First-principles data

| formula | system | method | remark | result |
|---|---|---|---|---|
| O vacancy near the interface of a-Al2O3 on ML WSe2 | 5.8 Å into the amorphous Al2O3 from interface 1, total charge +1, reaction: H in the O vacancy → the vacancy + H on a nearby anion | HISS + transition-state theory with a kT/h prefactor | one path at one site in one model; not checked against measurements | log₁₀ of the forward reaction rate (s⁻¹) including zero-point energy at 125 °C -24.4; log₁₀ of the forward reaction rate (s⁻¹) including zero-point energy at 400 °C -8.9 |
| a Si dangling bond (backed by three O) near the interface of SiO2 on Si(111) (model 2) | 1.2 Å into the amorphous SiO2 from interface 1, total charge 0, reaction: Si• + H2 → Si-H + H | HISS + transition-state theory with a kT/h prefactor | one path at one site in one model; the same calculation in HSE06 missed its lab check | log₁₀ of the forward reaction rate (s⁻¹) including zero-point energy at 125 °C 8.9; log₁₀ of the forward reaction rate (s⁻¹) including zero-point energy at 400 °C 10.8; log10(k_reverse [s⁻¹]) at 125 °C, incl. ZPE 10.7; log10(k_reverse [s⁻¹]) at 400 °C, incl. ZPE 11.8 |
| an O vacancy near the interface of nitrided SiO2 on the polar faces of 4H-SiC | 0.6 Å into the amorphous SiO2 from interface 2, the C face, (000-1), of 4H-SiC against nitrided SiO2, total charge +1, reaction: among the atoms of Si-H-C, a step that breaks C-H and forms C-Si and O-H | r²SCAN + transition-state theory with a kT/h prefactor | one path at one site in one model; a more direct path may be much lower; not checked against measurements | log₁₀ of the forward reaction rate (s⁻¹) including zero-point energy at 125 °C -1.4; log₁₀ of the forward reaction rate (s⁻¹) including zero-point energy at 400 °C 4.7 |
| an O vacancy near the interface of SiO2 on Si0.5Ge0.5(001) strained to Si | 0.9 Å into the Si0.5Ge0.5 from interface 1, total charge 0, reaction: among the atoms of Si-Si + NH3, a step that breaks N-H and forms Si-H | r²SCAN+rVV10 + transition-state theory with a kT/h prefactor | one path at one site in one model; a more direct path may be much lower; not checked against measurements | log₁₀ of the forward reaction rate (s⁻¹) including zero-point energy at 125 °C 9.9; log₁₀ of the forward reaction rate (s⁻¹) including zero-point energy at 400 °C 11.4; log10(k_reverse [s⁻¹]) at 125 °C, incl. ZPE 3.0; log10(k_reverse [s⁻¹]) at 400 °C, incl. ZPE 7.3 |
| O vacancy near the interface of a-SiO2 on ML MoS2 | 8.0 Å into the amorphous SiO2 from interface 1, total charge +1, reaction: Si-H-Si → Si-Si + H on a nearby anion | r²SCAN+rVV10 + transition-state theory with a kT/h prefactor | one path at one site in one model; may include a change elsewhere in the stack; not checked against measurements | log₁₀ of the forward reaction rate (s⁻¹) including zero-point energy at 125 °C -16.1; log₁₀ of the forward reaction rate (s⁻¹) including zero-point energy at 400 °C -4.0 |
| O vacancy near the interface of SiO2 on relaxed Si0.25Ge0.75(001) | 1.4 Å into the amorphous SiO2 from interface 1, total charge 0, reaction: Si-Si + H2 → Si-H + H-Si | r²SCAN + transition-state theory with a kT/h prefactor | one path at one site in one model; the reactants have a lower arrangement; not checked against measurements | log₁₀ of the forward reaction rate (s⁻¹) including zero-point energy at 125 °C -19.6; log₁₀ of the forward reaction rate (s⁻¹) including zero-point energy at 400 °C -6.1 |
| As_2O≡Ga• centre near the interface of Al2O3 on cation-terminated In0.5Ga0.5As(001) | 0.5 Å into the In0.5Ga0.5As from interface 2, the lower cation-terminated (001) face of In0.5Ga0.5As against Al2O3, total charge 0, reaction: Ga-H → bare Ga + H on a nearby anion | RPBE + transition-state theory with a kT/h prefactor | one path at one site in one model; not checked against measurements | log₁₀ of the forward reaction rate (s⁻¹) including zero-point energy at 125 °C 2.6; log₁₀ of the forward reaction rate (s⁻¹) including zero-point energy at 400 °C 7.0 |
| oxygen vacancy near the GeO2/Ge(001) interface | 0.6 Å into the amorphous GeO2 from interface 1, total charge 0, reaction: among the atoms of Ge-Ge + HCl, a step that breaks Ge-Ge and O-H and forms Ge-Cl, Ge-O, Ge-H and Ge-O | HISS + transition-state theory with a kT/h prefactor | one path at one site in one model; a more direct path may be much lower; may include a change elsewhere in the stack; not checked against measurements | log₁₀ of the forward reaction rate (s⁻¹) including zero-point energy at 125 °C 6.6; log₁₀ of the forward reaction rate (s⁻¹) including zero-point energy at 400 °C 9.4; log10(k_reverse [s⁻¹]) at 125 °C, incl. ZPE -18.1; log10(k_reverse [s⁻¹]) at 400 °C, incl. ZPE -5.2 |
| Si dangling bond back-bonded to three Si atoms near the HfSiO4/Si(001) interface | 0.5 Å into the Si from interface 2, the lower (001) face of Si against HfSiO4, total charge -1, reaction: Si-H → H in one of that atom's back bonds | HSE06 + transition-state theory with a kT/h prefactor | one path at one site in one model; a carrier stays in the bands, so the reacting atoms have another charge; this method missed its lab check | log₁₀ of the forward reaction rate (s⁻¹) including zero-point energy at 125 °C -7.7; log₁₀ of the forward reaction rate (s⁻¹) including zero-point energy at 400 °C 0.9 |
| O dangling bond (backed by two Al) near the interface of amorphous Al2O3 on monolayer MoS2 | 2.1 Å into the amorphous Al2O3 from interface 2, total charge 0, reaction: O-H → bare O + H on a nearby anion | r²SCAN+rVV10 + transition-state theory with a kT/h prefactor | one path at one site in one model; not checked against measurements | log₁₀ of the forward reaction rate (s⁻¹) including zero-point energy at 125 °C -3.4; log₁₀ of the forward reaction rate (s⁻¹) including zero-point energy at 400 °C 3.5; log10(k_reverse [s⁻¹]) at 125 °C, incl. ZPE 8.9; log10(k_reverse [s⁻¹]) at 400 °C, incl. ZPE 10.8 |
| an O vacancy near the interface of Al2O3 on GaN(0001) | 2.9 Å into the amorphous Al2O3 from interface 2, the N face, (000-1), of GaN against Al2O3, total charge +1, reaction: H in the O vacancy → the vacancy + H on a nearby anion | HSE06 + transition-state theory with a kT/h prefactor | one path at one site in one model; not checked against measurements | log₁₀ of the forward reaction rate (s⁻¹) including zero-point energy at 125 °C -15.5; log₁₀ of the forward reaction rate (s⁻¹) including zero-point energy at 400 °C -3.7 |
| intact Al-O bond near the Al2O3/4H-SiC interface on the (0001) face | 1.3 Å into the amorphous Al2O3 from interface 1, the Si face, (0001), of 4H-SiC against Al2O3, total charge 0, reaction: among the atoms of Al-O + HF, a step that breaks O-H and forms O-H | RPBE + transition-state theory with a kT/h prefactor | one path at one site in one model; a more direct path may be much lower; not checked against measurements | log₁₀ of the forward reaction rate (s⁻¹) including zero-point energy at 125 °C 0.4; log₁₀ of the forward reaction rate (s⁻¹) including zero-point energy at 400 °C 5.7; log10(k_reverse [s⁻¹]) at 125 °C, incl. ZPE 5.0; log10(k_reverse [s⁻¹]) at 400 °C, incl. ZPE 8.5 |
| Si dangling bond back-bonded to three Si atoms near the HfO2/Si(001) interface | 0.6 Å into the Si from interface 1, the upper (001) face of Si against HfO2, total charge 0, reaction: Si-H + H′2 → Si-H′ + HH′ | RPBE + transition-state theory with a kT/h prefactor | one path at one site in one model; an end point may not be fully relaxed; more than one step, with one saddle converged; the same calculation in HSE06 missed its lab check | log₁₀ of the forward reaction rate (s⁻¹) including zero-point energy at 125 °C -11.7; log₁₀ of the forward reaction rate (s⁻¹) including zero-point energy at 400 °C -1.4; log10(k_reverse [s⁻¹]) at 125 °C, incl. ZPE -11.5; log10(k_reverse [s⁻¹]) at 400 °C, incl. ZPE -1.3 |
| V_O near the interfaces of SiO2 on polar-terminated GaN | 1.1 Å into the amorphous SiO2 from interface 2, the N face, (000-1), of GaN against SiO2, total charge 0, reaction: Si-Si + a free H atom → Si• + H-Si, or a bridge of H | r²SCAN+rVV10 + transition-state theory with a kT/h prefactor | one path at one site in one model; not checked against measurements | log₁₀ of the forward reaction rate (s⁻¹) including zero-point energy at 125 °C 5.3; log₁₀ of the forward reaction rate (s⁻¹) including zero-point energy at 400 °C 8.6; log10(k_reverse [s⁻¹]) at 125 °C, incl. ZPE -6.7; log10(k_reverse [s⁻¹]) at 400 °C, incl. ZPE 1.5 |
| regular hafnium–oxygen bond near the interface of HfO2 on germanium(001) | 1.8 Å into the amorphous HfO2 from interface 1, the upper (001) face of Ge against HfO2, total charge 0, reaction: among the atoms of Hf-O + HF, a step that breaks O-Hf, O-Hf, O-Hf, O-Hf, Hf-O and O-H and forms O-Hf and O-H | HSE06 + transition-state theory with a kT/h prefactor | one path at one site in one model; a more direct path may be much lower; not checked against measurements | log₁₀ of the forward reaction rate (s⁻¹) including zero-point energy at 125 °C -9.3; log₁₀ of the forward reaction rate (s⁻¹) including zero-point energy at 400 °C 0.0; log10(k_reverse [s⁻¹]) at 125 °C, incl. ZPE -17.3; log10(k_reverse [s⁻¹]) at 400 °C, incl. ZPE -4.7 |
| oxygen vacancy near the interface between Al2O3 and In-terminated InP(001) | 0.1 Å into the amorphous Al2O3 from interface 1, the upper cation-terminated (001) face of InP against Al2O3, total charge 0, reaction: the O vacancy + H2 → 2 H on its cations | RPBE + transition-state theory with a kT/h prefactor | one path at one site in one model; not checked against measurements | log₁₀ of the forward reaction rate (s⁻¹) including zero-point energy at 125 °C 2.1; log₁₀ of the forward reaction rate (s⁻¹) including zero-point energy at 400 °C 6.8 |